CoCuSn₂ (space group P3̄m1) by r2SCAN meta-GGA => unit-cell parameter a 4.001 Å, c-axis lattice parameter 5.079 Å, mass per unit volume 8.489 g/cc, mean nearest-neighbor separation 2.560 Å
Ag₂Pb₃ (space group P6₃/mmc) by PET-OMAD-S (machine-learned potential) => atomic volume 26 Å3/atom
MnIr₂Zn (space group P4/mmm) by DFT (PBEsol) (remark: not the ground state; without LO-TO splitting) => highest Γ-point phonon frequency 285 cm^-1
Sn₂Te₃ (space group P1), -0.5% biaxial strain in the (001) plane by r2SCAN meta-GGA => theoretical VBM–CBM gap 0.4 eV
CaCoRuGe2 (space group I-4m2), +1.6% uniaxial strain along [001] by MACE-MPA-0 (machine-learned potential) => atomic volume 18 Å3/atom
SrFeCr₂O₈ (space group P3̄m1), +2% uniaxial strain along [11-20], other dimensions held by PET-OMat-S (machine-learned potential) => ΔE vs. the undeformed cell 1.935 meV/atom, uniaxial stress (+ tensile, − compressive) 1.998 GPa
Lu₂In₂SeS₅ (space group Cm) by r2SCAN+D3(BJ) => enthalpy of formation -1.5 eV/atom
BiTe (space group Fm3̄m), -1.5% biaxial strain in the (001) plane by r2SCAN meta-GGA => density of states within about 0.2 eV of the Fermi energy 0.748 states/eV per atom, Fermi velocity averaged over the Fermi surface 12.08 10⁵ m/s, ΔE vs. the undeformed cell 6.648 meV/atom, avg. in-plane stress (+ = tension) -2.117 GPa
HfZr₂Pt₄As₄ (space group Pm) by TPSS (remark: doubtful: it includes the strain energy of another functional's geometry) => enthalpy of formation -0.8 eV/atom
wurtz-stannite Cu₂FeSiS₄, spins 90° spiral by HSE06 hybrid DFT => net spin moment 0.0 μ_B/atom
VZr₂S₃Se₃ (space group R3) by LDA (VWN) => density of states within about 0.2 eV of the Fermi energy 0.536 states/eV per atom, spin polarization near the Fermi level 89.38 %, maximum local spin moment 1.009 Bohr magnetons
YMn2C2 (space group I4/mmm) by r2SCAN meta-GGA (remark: doubtful: it relaxed to a cell whose proportions differ from the given one's by over 8%) => enthalpy of formation -0.2 eV/atom
Ge₂Si₃ (space group Imma), -2% biaxial strain in the (010) plane by DFT (PBEsol) => atomic volume 20 Å3/atom
ErSeI (space group Pmmn), -0.5% biaxial strain in the (001) plane by rVV10 (remark: not the ground state) => atomic volume 35 Å3/atom
Ba₂PtCuSb₂ (space group P6̄m2), -3% biaxial strain in the (0001) plane by DFT (PBEsol) => atomic volume 28 Å3/atom
V6CrRu (space group Cmmm), at 5 GPa by r2SCAN meta-GGA => atomic volume 13 Å3/atom